formula; symmetry; functional; result
AgGe3Te4; Pm; r2SCAN+rVV10; "principal EFG component Vzz at the Ag site 0.47 ×10²¹ V/m²; EFG asymmetry parameter η at the Ag site 0.61"
sodium bromate (NaBrO3); P213; r2SCAN; "principal EFG component Vzz at the Na site -0.36 ×10²¹ V/m²; EFG asymmetry parameter η at the Na site 0.00; Na NQCC (absolute value) 0.907 MHz; highest NQR transition frequency for Na 0.453 MHz; principal EFG component Vzz at the Br site -47.2 ×10²¹ V/m²; EFG asymmetry parameter η at the Br site 0.00"
RbPH2Cl8; P-1; r2SCAN+rVV10; "rubidium 4p occupation number per atom 6.0; occupied Rb 4p band centre relative to the VBM -8.77 eV; phosphorus 3p occupation number per atom 2.6; hydrogen 1s occupation number per atom 0.4; occupied H 1s band centre relative to the VBM -5.24 eV; chlorine 3p occupation number per atom 5.3"
MgSc5Se8; F-43m; r2SCAN+rVV10; volume 24.8 Å³ per atom
Cd2PtBr8; C2/m; r2SCAN+rVV10; "cadmium 4d occupation number per atom 10; occupied Cd 4d band centre relative to the VBM -7.35 eV; platinum 5d occupation number per atom 8.3; occupied Pt 5d band centre relative to the VBM -3.50 eV; bromine 4p occupation number per atom 5.4; occupied Br 4p band centre relative to the VBM -1.72 eV"
K3PaO4; Cmmm; r2SCAN shifted to the HSE06 gap; "direct absorption onset at α = 1 μm⁻¹ 5.24 eV; calculated absorption onset relative to the band gap 0.45 eV; direct absorption onset at α = 10 μm⁻¹ 5.79 eV; 589 nm absorption coefficient due to k-conserving transitions 0.00 per μm; ideal solar cell efficiency η (thickness L = 0.5 μm, direct absorption) 0.0 %"
C9H14N4O; P-1; r2SCAN+rVV10; "minimum hydrogen–nitrogen bond distance d_min 1.02 Å; minimum carbon–hydrogen bond distance d_min 1.09 Å; minimum carbon–nitrogen bond distance d_min 1.30 Å; minimum carbon–oxygen bond distance d_min 1.34 Å"
WRh4Pt4; P1; r2SCAN; "total DOS at the Fermi energy calculated with SOC 1.01 per eV per atom; cohesive energy per atom with spin-orbit coupling (SOC) 5.64 eV/atom"
Li3Fe2(PO4)3; R-3; r2SCAN+SOC; "magnetocrystalline anisotropy constant -0.053 MJ/m³; MAE -0.037 meV per magnetic atom"
Sc8N5; R-3m; r2SCAN; "reflectance at 450 nm 25 %; reflectance at 550 nm 31 %; reflectance at 633 nm 38 %; reflectance at 650 nm 41 %"
HfFeZn11; C2/m; r2SCAN; "hafnium 5d occupation number per atom 3.8; barycentre of the filled part of the Hf 5d band referenced to the Fermi energy -2.13 eV; iron 3d occupation number per atom 7.0; barycentre of the filled part of the Fe 3d band referenced to the Fermi energy -2.46 eV; zinc 3d occupation number per atom 10; barycentre of the filled part of the Zn 3d band referenced to the Fermi energy -7.86 eV"
ZrPoO; P4/nmm; HSE06; calculated energy band gap 0.85 eV
LiTl; Pm-3m; r2SCAN; "reflectance at 450 nm 93 %; reflectance at 550 nm 94 %; reflectance at 633 nm 94 %; reflectance at 650 nm 94 %"
Na2Cu7O2(SeO3)4Cl4; P-1; r2SCAN; "minimum selenium–oxygen bond distance d_min 1.69 Å; minimum copper–oxygen bond distance d_min 1.90 Å; minimum copper–chlorine bond distance d_min 2.28 Å; minimum sodium–oxygen bond distance d_min 2.28 Å"
Ti2AuSn; P4/mmm; r2SCAN; "C11 184 GPa; C12 111 GPa; C13 90.4 GPa; C33 205 GPa; C44 79.3 GPa; C66 89.8 GPa"
La2CoFeO6; R-3; r2SCAN+U; "C11 278 GPa; C12 134 GPa; C13 118 GPa; C33 314 GPa; C44 91.9 GPa; C14 8.0 GPa"